Computed values

crystal & system & functional & remark & result \\
\hline
pristine β-Si3N4(0001) & surface Si atom (bonded to 3 N, and to Xe of the adsorbate; 0.4 Å below the adsorbate-free surface's top heavy atom) beside reacted XeF2 (split into Xe (on Si) and 2 × F (on Si)), coverage 0.67 per nm² & HSE06 ΔSCF on r²SCAN+rVV10 geometries & its lab check passed, but had no case like this; the surface is metastable, as it has a lower form; other products may be lower; less sure, as electrons probably drifted into a level that the hole pulls down & core-level Si 2p3/2 binding energy (from the vacuum level of the adsorbate-free surface, calibrated to one measured line) 107.39 eV; core-level Si 2p3/2 binding-energy shift (relative to the substrate's own line) 0.58 eV \\
clean p(2×2)-reconstructed Si0.5Ge0.5(100) surface with asymmetric dimers & surface Si atom (bonded to Si and Ge, and to 2 O of the adsorbate; 0.8 Å below the adsorbate-free surface's top heavy atom) beside reacted O2 (split into O (on Si) and O (on Ge and Si)), coverage 0.82 per nm² & HSE06 ΔSCF on r²SCAN+rVV10 geometries & one random arrangement of the alloy; other products may be lower & core-level Si 2p3/2 binding energy (from the vacuum level of the adsorbate-free surface, calibrated to one measured line) 105.61 eV; core-level Si 2p3/2 binding-energy shift (relative to the substrate's own line) 1.39 eV \\
silylated SiO2 (α-cristobalite, (101) face) with 2.4 –OSi(CH₃)₃ and 2.4 residual OH per nm² & surface Si atom (bonded to O and 2 C; 1.4 Å below the adsorbate-free surface's top heavy atom) beside reacted atomic H (turned into CH4 (with CH3 from the slab, with no bond to the surface)), coverage 0.61 per nm² & PBEsol ΔSCF on r²SCAN+rVV10 geometries & its lab check passed, but had no case like this; one of several forms of this termination; other products may be lower & core-level Si 2p3/2 binding energy (from the vacuum level of the adsorbate-free surface, calibrated to one measured line) 106.06 eV; core-level Si 2p3/2 binding-energy shift (relative to the substrate's own line) -1.52 eV \\
clean silicon (111) surface with its 2×2 adatom–rest-atom reconstruction & surface Si atom (bonded to 3 Si, and to S of the adsorbate; 0.2 Å above the adsorbate-free surface's top heavy atom) beside reacted EtSH (split into C2H5S (on Si) and H (on Si)), coverage 0.65 per nm² & HSE06 ΔSCF on r²SCAN+rVV10 geometries & its lab check passed, but had no case like this; the real surface's full reconstruction is left out; other products may be lower & core-level Si 2p3/2 binding energy (from the vacuum level of the adsorbate-free surface, calibrated to one measured line) 104.79 eV; core-level Si 2p3/2 binding-energy shift (relative to the substrate's own line) 0.69 eV \\
Ru(0001) with 1 ML of H in fcc sites & Si atom (bonded to 3 H, and to 3 Ru of the surface) of intact adsorbed SiH2, coverage 0.99 per nm² & PBEsol ΔSCF on r²SCAN+rVV10 geometries & its lab check passed, but had no case like this; a bond of the surface opens & core-level Si 2p3/2 binding energy (from the Fermi level, calibrated to one measured line) 99.65 eV \\
amorphous HfO2 bearing 6.7 OH groups per square nanometer & Si atom (bonded to C and 3 Cl, and to O of the surface) of intact adsorbed SiMeCl3, coverage 0.84 per nm² & PBEsol ΔSCF on r²SCAN+rVV10 geometries & its lab check passed, but had no case like this; one small patch, and a learned potential made the glass; at best metastable, as a reacted form is lower; a bond of the surface opens & core-level Si 2p3/2 binding energy (from the vacuum level of the adsorbate-free surface, calibrated to one measured line) 107.00 eV \\